According to r²SCAN-D4/SMD//B3LYP-D4, the aqueous cleavage of the Si-N bond of SiF3-N(CH3)2 (a cluster model of SiCN) by HF (3 further explicit waters, etchant at 1 mol/L, associative path) (remark: this method missed its lab check) has a Gibbs energy ΔG of the post-reactive complex relative to the reactants at infinite separation (25 °C) of -120.7 kJ/mol.

According to ωB97M-V/SMD//B3LYP-D4, the cleavage of the Si–N bond of SiF2-NH in cyclic SiF2NH(SiH2NH)3, a cluster model for silicon nitride, by aqueous OH⁻ (associative attack at 1 molar etchant, with 3 more water molecules included explicitly) (remark: this method missed its lab check) has a Gibbs energy ΔG of the post-reactive complex relative to the reactants at infinite separation (25 °C) of -71.7 kJ/mol.

According to ωB97M-V/SMD//B3LYP-D4, the aqueous cleavage of the Si-Si bond of SiH(OH)-SiH2 in the ring SiH(OH)(SiH2)5 (a cluster model of amorphous silicon) by HF (3 further explicit waters, etchant at 1 mol/L, associative path) (remark: this method missed its lab check) has a Gibbs energy ΔG of the post-reactive complex relative to the reactants at infinite separation (25 °C) of -88.7 kJ/mol.

According to r²SCAN-D4/SMD//B3LYP-D4, In–O bond cleavage by F⁻ in the indium silicate cluster model In(OH)2(H2O)-OSi(OH)3 in aqueous solution (3 extra explicit H2O, [etchant] = 1 M, incoming ligand coordinates to the metal first) (remark: this method missed its lab check; includes the metal's uptake of water; the metal may hold too few waters; forms with a further bridge, which can be much lower, were left out) has a Gibbs energy ΔG of the post-reactive complex relative to the reactants at infinite separation (25 °C) of -34.2 kJ/mol.

According to PBE0-D3(BJ)/SMD//B3LYP-D4, aqueous-phase scission of the tin–oxygen bond in Sn(OH)2F-OSn(OH)3 (a molecular model for SnO2) by the HF2⁻ ion (3 extra explicit H2O, [etchant] = 1 M, incoming ligand coordinates to the metal first) (remark: this method missed its lab check; includes the metal's uptake of water; the metal may hold too few waters; forms with a further bridge, which can be much lower, were left out) has a Gibbs energy ΔG of the post-reactive complex relative to the reactants at infinite separation (25 °C) of -130.7 kJ/mol.

At the PBE0-D3(BJ)/SMD//B3LYP-D4 level, the aqueous cleavage of the Si-O bond of SiF3-OTi(OH)3 (a cluster model of a silicate of Ti) by HF with H3O⁺ (3 further explicit waters, etchant at 1 mol/L, its parts already together, associative path) (remark: this method missed its lab check; includes the metal's uptake of water; the metal may hold too few waters; forms with a further bridge, which can be much lower, were left out) shows a Gibbs energy ΔG of the post-reactive complex relative to the reactants at infinite separation (25 °C) of -4.3 kJ/mol.

At the ωB97M-V/SMD//B3LYP-D4 level, the aqueous cleavage of the Si-O bond of SiF3-OSn(OH)3 (a cluster model of a silicate of Sn) by water (3 further explicit waters, in pure water, associative path) (remark: this method missed its lab check; includes the metal's uptake of water; the metal may hold too few waters; forms with a further bridge, which can be much lower, were left out) shows a Gibbs energy ΔG of the post-reactive complex relative to the reactants at infinite separation (25 °C) of -36.6 kJ/mol.

According to DLPNO-CCSD(T)/CBS//B3LYP-D4 plus ωB97M-V/SMD solvation, the cleavage of the Si–Si bond in the Si cluster model Si(SiH3)2(OH)-SiH3 by aqueous OH⁻ (no further explicit solvent waters, etchant at 1 M, associative pathway) (remark: this method missed its lab check; with so few waters the separated reactants lie too high, so the etchant seems too reactive) has a Gibbs energy ΔG of the post-reactive complex relative to the reactants at infinite separation (25 °C) of -121.7 kJ/mol.

According to r²SCAN-D4/SMD//B3LYP-D4, the aqueous cleavage of the Si-N bond of SiF3-NHSiF3 (a cluster model of silicon nitride) by HF with H3O⁺ (3 further explicit waters, etchant at 1 mol/L, its parts already together, associative path) (remark: this method missed its lab check; a structure keeps a stray imaginary mode) has a Gibbs energy ΔG of the post-reactive complex relative to the reactants at infinite separation (25 °C) of -35.4 kJ/mol.

At the ωB97M-V/C-PCM//B3LYP-D4 level, the cleavage of the Si–N bond in the silicon nitride model cluster Si(NH2)(OH)2-NHSiH3 by aqueous OH⁻ in the presence of N(CH3)4⁺ (with 3 extra water molecules treated explicitly, 1 mol L⁻¹ preassembled etchant, via an associative pathway) (remark: this method missed its lab check) shows a Gibbs energy ΔG of the post-reactive complex relative to the reactants at infinite separation (25 °C) of -38.1 kJ/mol.

At the LC-ωPBE-D3(BJ)/SMD//B3LYP-D4 level, Si(GeH3)3-GeH3 + NH4⁺/F⁻ (aqueous Si–Ge cleavage, SiGe cluster model) (with 3 extra water molecules treated explicitly, 1 mol L⁻¹ preassembled etchant, via an associative pathway) (remark: this method missed its lab check) shows a Gibbs energy ΔG of the post-reactive complex relative to the reactants at infinite separation (25 °C) of 23.4 kJ/mol.

According to r²SCAN-D4/SMD//B3LYP-D4, HF-induced Sn–O bond scission in SnF3-OSi(OH)3 (a cluster representing tin silicate) in water (3 extra explicit H2O, [etchant] = 1 M, incoming ligand coordinates to the metal first) (remark: this method missed its lab check; includes the metal's uptake of water; the metal may hold too few waters; forms with a further bridge, which can be much lower, were left out) has a Gibbs energy ΔG of the post-reactive complex relative to the reactants at infinite separation (25 °C) of -133.9 kJ/mol.

At the ωB97M-V/C-PCM//B3LYP-D4 level, the Hf(OH)3-NH2 + HF2⁻ reaction in water (Hf–N cleavage, cluster model of an oxidized Hf nitride surface) (3 extra explicit H2O, [etchant] = 1 M, incoming ligand coordinates to the metal first) (remark: this method missed its lab check; includes the metal's uptake of water; the metal may hold too few waters) shows a Gibbs energy ΔG of the post-reactive complex relative to the reactants at infinite separation (25 °C) of -198.4 kJ/mol.

At the PBE0-D3(BJ)/SMD//B3LYP-D4 level, the Si-Si bond of the silicon cluster model SiF3-SiF3 undergoing oxidation by HO2⁻ in aqueous solution (microsolvated by 3 additional H2O, c(etchant) = 1 mol/L, oxidation in multiple steps) (remark: this method missed its lab check) shows a Gibbs energy ΔG of the post-reactive complex relative to the reactants at infinite separation (25 °C) of -646.9 kJ/mol.

At the ωB97M-V/SMD//B3LYP-D4 level, Ge–Ge bond breaking in Ge(OH)3–GeH3 by F⁻ accompanied by NH4⁺ in aqueous medium, a molecular model of germanium (with 3 extra water molecules treated explicitly, 1 mol L⁻¹ preassembled etchant, via an associative pathway) (remark: this method missed its lab check) shows a Gibbs energy ΔG of the post-reactive complex relative to the reactants at infinite separation (25 °C) of 45.5 kJ/mol.

At the ωB97M-V/SMD//B3LYP-D4 level, acidic Ge–O hydrolysis (cluster: Ge(OH)3-OGe(OH)3, model for: GeO2, etchant: aq. H3O⁺) (associative attack at 1 molar etchant, with 4 more water molecules included explicitly) (remark: this method missed its lab check; probably too high, as the hydronium must stay beside the bond) shows a Gibbs energy ΔG of the post-reactive complex relative to the reactants at infinite separation (25 °C) of 31.0 kJ/mol.

At the r²SCAN-D4/SMD//B3LYP-D4 level, Ge-Ge bond cleavage by F⁻ in the germanium cluster model Ge(GeH3)(OH)2-GeH3 in water (associative attack at 1 molar etchant, with 2 more water molecules included explicitly) (remark: this method missed its lab check) shows a Gibbs energy ΔG of the post-reactive complex relative to the reactants at infinite separation (25 °C) of 3.7 kJ/mol.

According to ωB97M-V/C-PCM//B3LYP-D4, rupture of the Si-B bond between SiF3 and BH3 in the monoanionic boron-doped silicon cluster by the HF2⁻ anion in water (associative attack at 1 molar etchant, with 3 more water molecules included explicitly) (remark: this method missed its lab check; continuum solvation is poor at so high a charge) has a Gibbs energy ΔG of the post-reactive complex relative to the reactants at infinite separation (25 °C) of -85.6 kJ/mol.

At the PBE0-D3(BJ)/SMD//B3LYP-D4 level, the aqueous cleavage of the Ga-As bond of Ga(OH)2(H2O)-AsH2 (a cluster model of GaAs) by H3PO4 (4 further explicit waters, etchant at 1 mol/L, a path on which the metal first binds the new group) (remark: this method missed its lab check; includes the metal's uptake of water; the metal may hold too few waters) shows a Gibbs energy ΔG of the post-reactive complex relative to the reactants at infinite separation (25 °C) of -7.3 kJ/mol.

At the PBE0-D3(BJ)/SMD//B3LYP-D4 level, aqueous Si–O scission in a SiF3-OSiH3 cluster used to model SiO2 (H2O as the attacking species, H2PO4⁻ as the assisting anion) (associative attack at 1 molar etchant, with 3 more water molecules included explicitly) (remark: this method missed its lab check) shows a Gibbs energy ΔG of the post-reactive complex relative to the reactants at infinite separation (25 °C) of -5.2 kJ/mol.

According to ωB97M-V/SMD//B3LYP-D4, the aqueous oxidation of the Si-H bond of SiH2(NH2)-H (a cluster model of hydrogen-rich nitride or polysilazane) by HO2⁻ (3 further explicit waters, etchant at 1 mol/L, multistep oxidation) (remark: this method missed its lab check) has a Gibbs energy ΔG of the post-reactive complex relative to the reactants at infinite separation (25 °C) of -440.2 kJ/mol.

At the PBE0-D3(BJ)/SMD//B3LYP-D4 level, the Ge–Si bond-breaking reaction in the etching of SiGe by aqueous OH⁻ with N(CH3)4⁺, modeled by the Ge(OH)3-SiH3 cluster (with 3 extra water molecules treated explicitly, 1 mol L⁻¹ preassembled etchant, via an associative pathway) (remark: this method missed its lab check) shows a Gibbs energy ΔG of the post-reactive complex relative to the reactants at infinite separation (25 °C) of -19.2 kJ/mol.

At the r²SCAN-D4/SMD//B3LYP-D4 level, the aqueous cleavage of the Si-N bond of SiCl(OH)2-NHSiH3 (a cluster model of nitride with leftover Cl) by OH⁻ with N(CH3)4⁺ (with 3 extra water molecules treated explicitly, 1 mol L⁻¹ preassembled etchant, via an associative pathway) (remark: this method missed its lab check) shows a Gibbs energy ΔG of the post-reactive complex relative to the reactants at infinite separation (25 °C) of -64.4 kJ/mol.

According to r²SCAN-D4/SMD//B3LYP-D4, aqueous-phase scission of the silicon–germanium bond in Si(OH)3-Ge(GeH3)3 (a molecular model for SiGe) by the HF2⁻ ion (associative attack at 1 molar etchant, with 3 more water molecules included explicitly) (remark: this method missed its lab check) has a Gibbs energy ΔG of the post-reactive complex relative to the reactants at infinite separation (25 °C) of -87.1 kJ/mol.